Simulation summary

1. LaRuGe3 (space group #107), neutral Ge vacancy defect (Vac_Ge) (6-fold site), 25-atom supercell, elemental reference states: PET-MAD-S 1.6 (machine-learned potential) formation energy 2.1 eV
2. SnSi2Ge3 (space group #115), neutral Ge vacancy defect (Vac_Ge) (site 4 of 4), 24-atom supercell: HSE calculated gap between filled and empty levels 0.000 eV
3. NbW6Mo (space group #123), neutral Mo antisite on the W site (Mo_W) (site 3 of 3), 32-atom supercell, elemental reference states: vdW-DF-cx (remark: doubtful: it includes the strain energy of another functional's geometry) formation energy 0.0 eV
4. PtIrGeSi3 (space group Cm): vdW-DF density of states within about 0.4 eV of the Fermi level 0.230 states/eV per atom
5. Ta8AgAu3 (space group #1): HSE12s density of states within about 0.4 eV of the Fermi level 0.642 states/eV per atom
6. InSbSe3, Pb substituting for In in a sheet, 25% Pb: HSEsol (remark: doubtful) work function 5.5 eV
7. MgGa5 (space group #155), neutral Mg vacancy defect (Vac_Mg), 24-atom supercell: r²SCAN density of states within about 0.4 eV of the Fermi level 0.350 states/eV per atom
8. YSnSi (space group #43): HSE calculated band gap 0.0 eV
9. Ga3Al4P6As (space group R3m), Ge substituting for Ga (next to 4 P), 1 in 9: GGA-PBEsol calculated widest gap near the Fermi level 0.678 eV, calculated gap between filled and empty levels 0.000 eV
10. KLiTlSb (space group R3m), (11-20) surface, 7.1 Å film: GGA-PBEsol calculated smallest direct gap 0.480 eV
11. CoAg2Al2 (space group #160): PBEsol+DMFT largest lasting moment of a d shell in the paramagnet 0.630 μB, largest instantaneous moment of a d shell 1.532 μB, mass enhancement of the quasiparticles 1.813
12. Y2CuSe (space group #11): AM05 density of states within about 0.4 eV of the Fermi level 0.674 states/eV per atom